r2SCAN+rVV10 gives rucklidgeite (Bi2PbTe4) (space group R-3m) a density-of-states mass of conduction electrons of 0.23 m0, a 300 K effective density of conduction-band states NC of 2.7e+18 cm⁻³, a CB1–CB2 separation of 0.24 eV, a hole effective mass mh* of 0.26 m0, a mh* (DOS) of 0.29 m0 and an effective density of states in the valence band at room temperature of 3.9e+18 cm⁻³.

r2SCAN+rVV10 shifted to the HSE06 gap predicts that C8H6BrIN2O3 (space group P-1) has an index of refraction at 589 nm along a principal axis tilted 47° from a of 1.63, a RI at 589 nm (19° from the c axis) of 2.08 and a refractive index at 589 nm for light polarized at 34° to b of 2.27.